Compound  Space group  Case  Method  Remark  Result
V3B2  P4/mbm  +0.8% biaxial strain in the (001) plane  DFT-HSE06  -  DOS within ~0.2 eV of EF 0.238 states/eV per atom
Al6CuCo  P-6m2  -  DFT (LDA)  doubtful  DOS within ~0.2 eV of EF 0.366 states/eV per atom
Bi2BaSe6  P-31m  -  DFT-PBEsol  doubtful  DOS within ~0.2 eV of EF 0.341 states/eV per atom
Ca2YSe3  P-3m1  -  HISS  -  DOS within ~0.2 eV of EF 0.214 states/eV per atom; VRH shear modulus G 41.46 GPa; E_VRH 101.8 GPa; elastic stiffness c11 114.9 GPa; elastic stiffness c12 30.79 GPa; elastic stiffness c13 40.75 GPa
Ti4AuAsC2  P-6m2  on the lattice of Ti4AuAsN2  revTPSS  -  DOS within ~0.2 eV of EF 0.709 states/eV per atom
antiperovskite InSc3N  Pm-3m  (111) in-plane biaxial strain of +2.4%, no out-of-plane cell relaxation  DFT-r2SCAN  -  DOS within ~0.2 eV of EF 0.512 states/eV per atom; E_strain 16.66 meV per atom; mean in-plane stress σ∥ (positive = tensile) 6.112 GPa
purple gold (AuAl2)  -  strained +3% in shear between [001] and [110]  AM05  -  DOS within ~0.2 eV of EF 0.302 states/eV per atom; Fermi velocity averaged over the Fermi surface 10.78 10⁵ m/s
RuCoCuAl  P4mm  +4.5% shear strain between [001] and [110]  DFT-r2SCAN  -  DOS within ~0.2 eV of EF 0.738 states/eV per atom; Fermi velocity averaged over the Fermi surface 3.207 10⁵ m/s; spin polarisation of the electronic states near the Fermi level -63.75 %; maximum atom-resolved spin moment 1.352 μ_B; E_strain 11.22 meV per atom; shear stress τ 6.515 GPa
RhReSr2O6  R-3  -  mBEEF  -  DOS within ~0.2 eV of EF 0.261 states/eV per atom; spin polarisation of the electronic states near the Fermi level 88.23 %; maximum atom-resolved spin moment 1.377 μ_B
MnB4 (manganese tetraboride)  Pnnm  +0.75% uniaxial deformation along [100]  r2SCAN+rVV10  -  DOS within ~0.2 eV of EF 0.114 states/eV per atom; spin polarisation of the electronic states near the Fermi level -20.77 %; maximum atom-resolved spin moment 0.703 μ_B
AuV  P4/mmm  +1.5% uniaxial deformation along [001]  AM05  -  DOS within ~0.2 eV of EF 1.262 states/eV per atom; Fermi velocity averaged over the Fermi surface 3.423 10⁵ m/s
Sn3AuBa  I4mm  -2% biaxial strain parallel to (001)  DFT-r2SCAN  -  DOS within ~0.2 eV of EF 0.207 states/eV per atom; E_strain 6.216 meV per atom; mean in-plane stress σ∥ (positive = tensile) -1.817 GPa